Relaxed structures from a DFT study of interstitial C near the interface of SiO2 on 4H-SiC(1-100)

They can include metastable forms and reference structures, such as a clean host or a free molecule. Learned potentials proposed many of the starting structures, and made any amorphous part.

A periodic cell (C161H8O138Si224), relaxed in HSE06:
531
Lattice="12.3112 10.0772 0 -12.3112 10.0772 0 -0.1149 0.7693 25.09" pbc="T T T"
C -7.704 7.193 0.141
Si -4.683 5.168 0.204
Si 4.51 5.293 0.205
C -4.541 7.074 0.194
C 4.6 7.197 0.24
H -9.277 10.042 0.178
H 3.039 10.034 0.211
Si 4.522 15.359 0.178
C 1.471 17.269 0.216
Si 1.476 5.304 0.337
C 1.49 7.192 0.269
Si 1.464 15.38 0.308
C -1.594 17.125 0.319
Si -1.562 5.154 0.382
C -1.566 7.044 0.387
Si -1.602 15.228 0.374
C 7.627 7.408 0.545
Si -6.147 7.771 1.05
C -6.245 14.649 1.006
Si 3.023 2.797 1.14
Si -9.263 7.768 1.113
Si -6.234 12.756 1.147
Si 3.014 12.877 1.134
C -3.215 14.623 1.083
C 6.069 14.66 1.06
Si -3.124 2.712 1.249
Si -0.013 2.668 1.176
C -3.159 4.555 1.155
C -0.009 4.551 1.198
C 3.025 4.687 1.21
Si -3.099 7.761 1.209
Si -0.033 7.768 1.207
Si 3.041 7.774 1.177
Si 9.237 7.923 1.18
C -9.27 9.636 1.198
C -0.079 9.646 1.216
C 3.036 9.643 1.237
C -6.146 9.653 1.169
C -3.12 9.654 1.198
Si -0.028 12.735 1.166
Si -3.134 12.776 1.229
Si 6.09 12.774 1.162
C -0.03 14.626 1.171
C 3.02 14.769 1.185
Si -0.047 17.846 1.177
C -0.078 19.729 1.212
Si 6.05 7.797 1.29
C 6.135 9.683 1.259
C 9.229 9.773 1.25
C 1.528 2.095 2.041
Si -10.81 10.279 2.05
Si -7.722 10.281 2.028
C -7.77 12.181 2.018
C 1.517 12.179 2.042
C 4.533 12.204 2.025
C -1.554 2.124 2.098
Si -4.651 10.27 2.097
Si -1.594 10.272 2.11
Si 1.489 10.285 2.066
Si 4.567 10.313 2.078
Si 7.661 10.303 2.139
Si 10.751 10.322 2.139
C -4.688 12.167 2.069
C -1.578 12.169 2.08
C 7.63 12.191 2.091
Si -6.208 5.226 2.881
Si -3.135 5.224 2.935
Si 6.105 5.233 2.873
C -6.167 7.123 2.852
Si -3.165 15.325 2.867
Si -0.043 15.292 2.945
Si 3.034 15.341 2.948
C -3.106 17.23 2.917
C -0.034 17.193 2.938
C 3.046 17.228 2.908
Si -0.032 5.214 2.969
Si 3.036 5.262 2.972
C -3.109 7.118 2.96
C -0.034 7.113 2.964
C 3.034 7.149 2.962
C 6.075 7.124 3.011
Si 1.509 2.716 3.827
C -4.675 4.609 3.814
C -1.588 4.61 3.836
C 4.581 4.604 3.808
Si -4.655 7.744 3.815
Si -1.572 7.743 3.849
Si -7.714 7.76 3.778
Si 7.657 7.753 3.835
C -10.814 9.646 3.828
C -7.72 9.648 3.808
C 1.487 9.65 3.844
Si -7.748 12.794 3.807
Si -4.666 12.798 3.826
Si -1.583 12.801 3.834
Si 1.5 12.799 3.822
Si 4.558 12.805 3.812
Si 7.646 12.801 3.847
C -4.675 14.691 3.79
C -1.611 14.69 3.792
C 1.499 14.688 3.839
C 4.575 14.693 3.809
Si -1.571 17.828 3.834
Si 1.507 17.835 3.819
Si -1.569 2.728 3.855
C 1.504 4.605 3.86
Si 1.496 7.76 3.852
Si 4.555 7.766 3.874
C -4.649 9.632 3.853
C -1.583 9.632 3.865
C 7.664 9.642 3.88
C 10.741 9.641 3.876
C 4.572 9.658 3.851
Si -0.029 0.196 4.737
C -0.031 2.093 4.722
Si -9.267 10.269 4.703
Si -6.192 10.274 4.709
Si -3.116 10.271 4.738
Si -0.044 10.277 4.734
Si 3.029 10.279 4.727
Si 6.113 10.278 4.732
C -9.272 12.164 4.706
C -6.203 12.168 4.691
C -3.121 12.169 4.715
C -0.044 12.175 4.712
C 3.029 12.174 4.709
C 6.102 12.171 4.699
C 9.198 12.172 4.727
Si 9.204 10.274 4.752
Si -4.66 5.238 5.593
Si -1.581 5.239 5.61
Si 1.497 5.235 5.631
Si 4.58 5.234 5.592
C -7.72 7.134 5.568
C -4.651 7.128 5.592
C -1.574 7.128 5.621
C 1.499 7.13 5.63
C 4.568 7.13 5.634
C 7.668 7.129 5.605
Si -4.659 15.315 5.58
Si -1.589 15.315 5.58
Si 1.496 15.314 5.613
Si 4.58 15.316 5.584
C -1.572 17.205 5.606
C 1.505 17.208 5.603
Si -0.04 2.716 6.492
Si 3.035 2.711 6.476
C -3.115 4.605 6.487
C -0.051 4.605 6.508
C 3.045 4.601 6.502
Si -6.186 7.754 6.47
Si -3.113 7.754 6.494
Si -0.043 7.753 6.516
Si 3.037 7.75 6.519
Si 6.127 7.752 6.49
C -9.27 9.638 6.48
C -6.187 9.641 6.48
C -3.106 9.642 6.506
C -0.041 9.641 6.507
C 3.031 9.64 6.501
C 6.124 9.64 6.497
C 9.211 9.641 6.516
Si -6.193 12.79 6.458
Si -3.111 12.792 6.489
Si -0.047 12.796 6.483
Si 3.03 12.794 6.476
Si 6.115 12.791 6.464
Si 9.203 12.793 6.498
C -6.195 14.678 6.463
C -3.115 14.681 6.474
C -0.056 14.685 6.487
C 3.043 14.684 6.492
C 6.111 14.678 6.465
Si -3.106 17.83 6.498
Si -0.037 17.827 6.5
Si 3.052 17.827 6.479
C -0.033 19.715 6.506
C -7.728 12.162 7.325
C -4.655 12.165 7.35
C 4.578 12.162 7.327
C -1.566 2.095 7.4
C 1.491 2.085 7.361
Si -10.808 10.268 7.379
Si -7.728 10.267 7.353
Si -4.647 10.272 7.37
Si -1.57 10.275 7.4
Si 1.493 10.272 7.386
Si 4.579 10.267 7.365
Si 7.667 10.27 7.379
Si 10.749 10.273 7.403
C -1.571 12.174 7.394
C 1.484 12.166 7.357
C 7.656 12.164 7.354
C -6.173 7.123 8.238
Si -6.192 15.307 8.233
Si 6.116 15.308 8.231
Si -3.108 5.235 8.264
Si -0.056 5.232 8.288
Si 3.048 5.227 8.289
C -3.106 7.128 8.268
C -0.045 7.124 8.297
C 3.049 7.121 8.295
C 6.142 7.121 8.255
Si -3.107 15.311 8.256
Si -0.058 15.309 8.273
Si 3.047 15.306 8.276
C -3.102 17.204 8.271
C -0.042 17.201 8.284
C 3.056 17.2 8.264
Si 1.482 2.701 9.128
C -4.661 4.599 9.091
Si -7.694 7.736 9.135
Si -4.643 7.753 9.145
C -7.719 9.62 9.117
C -4.635 9.638 9.14
C 4.591 9.619 9.128
C 7.679 9.637 9.149
Si -7.722 12.786 9.076
Si -4.652 12.789 9.117
Si 1.479 12.779 9.124
Si 4.586 12.786 9.077
Si 7.658 12.789 9.119
C -4.658 14.676 9.09
C 1.483 14.67 9.138
Si 1.509 17.824 9.149
Si -1.563 2.717 9.186
C -1.59 4.609 9.212
C 1.483 4.591 9.152
C 4.605 4.598 9.166
Si 1.503 7.747 9.167
Si 4.618 7.735 9.151
Si -1.587 7.754 9.185
Si 7.674 7.752 9.155
C -10.813 9.633 9.156
C -1.56 9.643 9.178
C 1.493 9.633 9.163
C 10.756 9.641 9.18
Si -1.565 12.795 9.181
C -1.589 14.686 9.203
C 4.603 14.675 9.16
Si -1.583 17.829 9.184
C -9.262 12.126 9.906
C 3.045 12.125 9.904
C 6.104 12.149 9.95
Si -9.254 10.23 10.005
Si 3.054 10.229 10.011
Si -6.186 10.267 9.987
Si -3.1 10.278 10.043
Si 6.126 10.266 9.992
Si 9.216 10.276 10.047
C -6.205 12.149 9.95
C -3.12 12.16 10.013
C 9.191 12.159 10.015
C -0.019 2.099 10.107
Si -0.028 10.273 10.089
C -0.021 12.177 10.104
Si -0.025 20.349 10.088
Si -4.665 5.236 10.835
Si -4.662 15.312 10.836
Si 1.479 5.236 10.918
C -7.647 7.114 10.917
C -4.633 7.135 10.924
C 1.513 7.127 10.941
C 4.666 7.114 10.934
C 7.682 7.134 10.937
Si 1.481 15.312 10.904
C 1.517 17.203 10.925
Si 4.648 5.22 10.976
Si -1.597 5.258 11.015
C -1.603 7.152 10.988
Si -1.595 15.334 11.009
Si 4.647 15.297 10.968
C -1.601 17.228 10.989
Si -9.278 12.777 11.602
Si 3.032 12.775 11.6
C 3.033 4.588 11.737
Si -6.244 12.751 11.701
Si 6.066 12.752 11.7
C 3.033 14.663 11.726
C -3.193 4.564 11.772
Si 3.109 7.696 11.775
Si -6.138 7.804 11.818
Si -0.036 7.762 11.811
Si 6.178 7.806 11.832
C -9.237 9.568 11.785
C 3.074 9.568 11.792
C -6.174 9.678 11.752
C -3.092 9.697 11.831
C 6.139 9.678 11.757
C 9.224 9.697 11.837
Si -3.104 12.76 11.784
Si 9.208 12.762 11.784
C -6.102 14.623 11.844
C -3.191 14.639 11.773
C 6.207 14.625 11.842
Si -0.031 17.837 11.805
Si 3.111 17.773 11.761
Si -0.015 2.752 11.921
C -0.049 4.648 11.924
Si -3.139 7.821 11.857
C -0.017 9.626 11.888
Si -0.015 12.826 11.917
C -0.043 14.722 11.907
Si -3.136 17.897 11.871
C -0.017 19.702 11.886
C 1.614 2.051 12.647
Si -7.72 10.279 12.639
Si 4.593 10.28 12.642
C 1.614 12.126 12.649
C -7.798 12.169 12.577
C -4.709 12.194 12.627
C 4.513 12.168 12.574
C 7.602 12.197 12.622
C -1.578 2.088 12.709
Si -10.738 10.222 12.686
Si 1.575 10.219 12.698
Si -4.664 10.326 12.665
Si 7.649 10.332 12.665
C -1.578 12.162 12.707
Si -1.55 10.29 12.787
Si 10.764 10.293 12.794
O -3.614 4.935 13.126
O -3.614 15.019 13.125
O 3.281 6.923 13.227
O 3.291 16.998 13.209
O -0.088 7.098 13.309
O -0.079 17.168 13.301
Si 2.987 5.334 13.441
O -5.926 7.494 13.443
Si 2.995 15.41 13.428
O 6.391 7.509 13.46
O -3.337 7.556 13.483
Si -5.153 14.52 13.5
Si 7.158 14.517 13.499
O -3.335 17.646 13.502
Si 0.079 5.505 13.609
Si 0.092 15.572 13.588
H -1.648 2.48 13.732
H -1.647 12.555 13.73
O 2.122 2.528 13.926
O 2.122 12.61 13.925
O -4.995 12.91 13.862
O 7.311 12.907 13.86
H -7.678 9.829 14.044
H 4.635 9.832 14.048
Si -8.549 12.854 14.11
Si 3.763 12.855 14.107
O 1.562 5.25 14.18
O -10.565 9.723 14.219
O -4.701 9.708 14.177
O 1.763 9.714 14.231
O 7.614 9.729 14.181
O 1.572 15.328 14.169
O 3.998 4.4 14.314
Si -4.649 8.079 14.313
Si 7.664 8.102 14.332
O 4.006 14.478 14.303
O -1.481 9.817 14.357
O 10.836 9.841 14.372
O -5.657 5.113 14.838
O -0.913 5.084 14.809
O -0.9 15.11 14.768
O -5.673 15.193 14.834
O -8.111 12.151 15.469
O 4.199 12.15 15.466
Si 1.797 8.987 15.674
O 2.818 17.805 15.714
Si 1.784 19.063 15.653
O 2.817 7.72 15.773
O -4.628 7.771 15.898
O 7.673 7.825 15.926
O 0.269 8.515 15.948
Si -1.103 9.382 15.875
O 0.259 18.585 15.938
Si -1.1 19.477 15.891
Si -0.941 14.726 16.335
O -1.215 3.048 16.409
Si -0.933 4.641 16.362
O -7.197 6.395 16.431
O -1.276 13.148 16.449
Si -6.181 15.219 16.361
Si 6.136 15.217 16.36
O 5.103 6.39 16.456
O -2.313 8.602 16.575
O -2.331 18.741 16.601
Si -8.288 7.511 16.788
Si 4.03 7.514 16.843
O -10.002 10.062 16.758
O 2.32 10.064 16.779
O -0.805 10.664 16.79
O 11.554 10.657 16.829
Si -8.081 12.895 16.905
Si 4.224 12.898 16.899
O -6.79 13.837 16.937
O 5.51 13.843 16.931
O -7.65 9.009 17.043
O -2.146 15.533 17.016
O 2.997 3.841 17.105
O 0.488 4.895 17.134
O -2.15 5.361 17.115
O 4.673 9.013 17.072
O 2.987 13.916 17.092
O 0.478 14.971 17.113
O -4.853 5.215 17.236
Si -3.761 8.271 17.207
Si 8.539 8.319 17.242
O -4.853 15.324 17.221
Si -0.585 12.081 17.448
Si -0.56 2.012 17.461
O 0.988 2.397 17.717
Si -8.676 10.12 17.7
Si 3.647 10.128 17.722
O 0.969 12.464 17.653
Si 1.574 3.903 17.841
Si 1.556 13.965 17.814
O -4.486 9.546 17.937
O -8.094 11.62 17.907
O 4.224 11.631 17.911
Si -3.463 15.566 17.947
Si -3.49 5.459 18.011
O 7.821 9.579 18.019
O 3.304 17.162 18.178
O -3.598 7.071 18.318
O 3.352 7.101 18.259
O -3.589 17.166 18.319
O -1.232 2.172 18.914
O -1.207 12.19 18.923
O -3.329 14.346 19.02
O -3.432 4.303 19.162
O -9.028 9.553 19.179
O 3.305 9.584 19.21
O 1.849 4.32 19.374
O 1.82 14.345 19.359
Si -8.831 7.975 19.518
Si -4.228 10.123 19.455
Si 8.105 10.14 19.548
Si 3.443 8.011 19.598
O -2.654 9.735 19.602
O 9.697 9.78 19.61
O -4.373 11.777 19.643
O 7.942 11.796 19.836
O -7.327 7.725 20.022
O -0.261 18.325 20.062
O 4.915 7.758 20.212
Si -3.72 13.228 20.16
O -0.524 8.175 20.344
Si 8.595 13.275 20.345
Si -0.972 2.161 20.512
O 2.179 7.626 20.504
O -5.207 9.272 20.477
Si -1.005 12.228 20.527
O 2.334 17.597 20.531
O 7.154 9.228 20.555
Si -1.392 19.402 20.564
Si -1.579 9.357 20.743
Si 1.248 4.351 20.871
Si 1.224 14.417 20.857
O 0.23 3.105 21.014
O 0.46 5.761 21.049
O 11.649 10.714 20.979
O -2.418 12.816 21.037
O 0.179 13.197 21.033
O 0.471 15.857 20.991
Si 0.795 17.448 20.968
O -2.354 2.751 21.103
Si 0.695 7.364 21.078
Si -6.131 8.035 21.053
O -0.745 10.718 21.056
Si 6.208 8.006 21.153
O -4.603 14.133 21.185
O -5.326 6.645 21.283
O 7.01 6.6 21.338
O 7.84 14.218 21.471
O -2.205 18.655 21.713
O -2.572 8.931 21.937
O 2.437 14.22 21.947
O 2.459 4.162 21.962
Si -4.431 15.493 22.058
Si -4.466 5.609 22.195
O -2.9 16.139 22.177
O -3.033 6.396 22.387
O -6.863 8.333 22.459
O 0.67 18.043 22.456
O 0.673 7.912 22.586
O 5.556 8.313 22.603
Si -2.563 17.605 22.825
Si -2.906 7.874 23.079
O -9.378 9.007 23.137
O 2.98 8.949 23.175
Si 2.741 4.534 23.51
O 8.347 7.974 23.52
Si 2.735 14.589 23.496
Si -7.832 8.924 23.591
O -4.847 15.039 23.568
Si 1.393 18.886 23.618
O -4.973 5.443 23.737
Si 1.438 8.799 23.677
Si 4.518 8.905 23.679
O -11.569 10.313 23.694
O 0.791 10.307 23.718
O -7.311 10.473 23.726
O 4.072 5.469 23.773
O 4.994 10.469 23.791
O 4.086 15.494 23.762
O 1.447 5.429 23.93
O -4.291 8.225 23.906
O -1.808 10.932 23.913
O 7.655 10.925 23.949
O 10.476 10.917 23.922
O -4.654 10.971 23.882
O 1.45 15.507 23.901
O -1.489 18.037 23.985
H -1.621 5.499 24.065
O -1.646 8.116 24.073
H -1.655 15.553 24.061
C 7.588 7.477 24.496
Si -0.342 1.043 24.587
O 2.866 3.288 24.582
Si -0.321 11.112 24.586
Si -6.132 11.185 24.564
Si 6.176 11.166 24.634
Si -3.231 11.274 24.62
Si 9.076 11.313 24.65
O 2.845 13.351 24.579
O -0.115 2.661 24.789
O -0.098 12.731 24.783
O -6.373 12.785 24.764
O 5.969 12.779 24.789
O -3.214 12.889 24.83
O 9.083 12.935 24.826
Si -4.863 15.792 25.032
